Simulation summary

CoNiBeSi (space group R-3m)
functional: r2SCAN meta-GGA
ΔH$_f$: -0.49 eV per atom

α-lead monoxide
functional: HSE06+D3
ΔH$_f$: -1.05 eV per atom
expt.: formation enthalpy = -219 kJ/mol (litharge, 298 K)